## glassy Ge5Te66Se29
r²SCAN+rVV10 results
remark: a learned potential made the glass; this method failed its lab check; its conductivities tend to be low
thermal conductivity at 600 K from Allen-Feldman theory: 0.138 W/(m K)

## amorphous W55Mo45
r²SCAN results
remark: a learned potential made the glass; some cells are partly ordered; this method failed its lab check
thermal conductivity k at 300 K: 7.18 W/(m K)
electronic part of the thermal conductivity (κ_el) at 300 K: 6.55 W/(m K)
phononic thermal conductivity k_ph at 300 K: 0.63 W/(m K)

## glassy Si0.58Al0.42O0.632N0.772
r²SCAN+rVV10 results
remark: a learned potential made the glass
harmonic c_V at 500 K: 0.979 J/(g K)
harmonic c_V at 600 K: 1.04 J/(g K)

## glassy (Al2O3)0.205(TiO2)0.157(TeO2)0.639
r²SCAN+rVV10 results
remark: a learned potential made the glass
harmonic c_V at 500 K: 0.550 J/(g K)
harmonic c_V at 600 K: 0.571 J/(g K)

## glassy Ti33.33O66.67 (at.%), interstitial N atom (N_i)
HSE results
remark: this method missed its lab check; a learned potential made the glass
standard deviation over sites of the vertical charge transition level above the VBM, charge -3 to -2: 0.15 eV

## melt-quenched amorphous Zr51Ti49
r²SCAN results
remark: a learned potential made the glass
volumetric mass density: 5.702 g/cm3
average CN: 12.095
mean bond distance: 3.053 Å
formation energy per atom (E_form): 0.138 eV/atom

## amorphous Si40B33Al27 oxide
r²SCAN with HSE06's shift results
remark: a learned potential made the glass
calculated optical band gap E_g from the Tauc plot: 7.053 eV
refractive index (633 nm): 1.481

## glassy Sb23Se77
r²SCAN+rVV10 results
remark: a learned potential made the glass; this method failed its lab check; its conductivities tend to be low
thermal conductivity at 600 K from Allen-Feldman theory: 0.150 W/(m K)

## glassy Ge6Te78Se16
r²SCAN with HSE06's shift results
remark: a learned potential made the glass
refractive index (1550 nm): 4.546

## glassy Hf0.5Al0.18Si0.18Zr0.14O0.877N0.689
r²SCAN+rVV10 results
remark: a learned potential made the glass
volumetric mass density: 7.279 g/cm3
elastic modulus: 156.114 GPa
average cation coordination number: 5.387
mean bond distance: 2.042 Å
formation energy per atom (E_form): -2.578 eV/atom

## amorphous Hf60Ba35Sc5 oxide
r²SCAN+rVV10 results
remark: a learned potential made the glass; this method failed its lab check; its conductivities tend to be low
thermal conductivity at 100 K from Allen-Feldman theory: 0.334 W/(m K)
thermal conductivity at 150 K from Allen-Feldman theory: 0.436 W/(m K)
thermal conductivity at 200 K from Allen-Feldman theory: 0.512 W/(m K)
thermal conductivity at 250 K from Allen-Feldman theory: 0.565 W/(m K)
thermal conductivity at 400 K from Allen-Feldman theory: 0.648 W/(m K)
thermal conductivity at 500 K from Allen-Feldman theory: 0.672 W/(m K)

## glassy Zn20Sn20O60 (at.%), native O interstitial (O_i)
HSE results
remark: this method failed its lab check; a learned potential made the glass
std. dev. of the +1/0 charge transition level (above VBM, over sites): 0.14 eV
std. dev. of the 0/-1 charge transition level (above VBM, over sites): 0.21 eV
std. dev. of the -1/-2 charge transition level (above VBM, over sites): 0.16 eV
std. dev. of the 0/-2 charge transition level (above VBM, over sites): 0.15 eV

## melt-quenched amorphous Fe60Co17P23
r²SCAN results
remark: a learned potential made the glass
harmonic c_V at 100 K: 0.248 J/(g K)
harmonic c_V at 150 K: 0.343 J/(g K)
harmonic c_V at 200 K: 0.395 J/(g K)
harmonic c_V at 250 K: 0.425 J/(g K)
harmonic c_V at 300 K: 0.443 J/(g K)
harmonic c_V at 400 K: 0.464 J/(g K)

## glassy (Ta2O5)0.59(Y2O3)0.22(Al2O3)0.19
r²SCAN+rVV10 results
remark: a learned potential made the glass; this method failed its lab check; its conductivities tend to be low
AF thermal conductivity at 300 K: 0.730 W/(m K)
thermal diffusivity κ/(ρc) at 300 K: 0.319 mm²/s

## glassy Ge41Si25Se29S5
r²SCAN+rVV10 results
remark: a learned potential made the glass; this method failed its lab check; its conductivities tend to be low
thermal conductivity at 100 K from Allen-Feldman theory: 0.205 W/(m K)
thermal conductivity at 150 K from Allen-Feldman theory: 0.226 W/(m K)
thermal conductivity at 200 K from Allen-Feldman theory: 0.236 W/(m K)
thermal conductivity at 250 K from Allen-Feldman theory: 0.241 W/(m K)
thermal conductivity at 400 K from Allen-Feldman theory: 0.247 W/(m K)
thermal conductivity at 500 K from Allen-Feldman theory: 0.249 W/(m K)

## glassy (HfO2)0.78(Sc2O3)0.22
r²SCAN+rVV10 results
remark: a learned potential made the glass
optical dielectric constant: 4.34
static relative permittivity: 21.0